DFT results

r2SCAN+U run on MgCo2V2O8 (C2/m), at 300 K finished: median free path of the heat carriers = 35 nm, median v_g of heat-carrying phonons = 3.6 km s⁻¹, median τ of heat-carrying phonons = 8.8 ps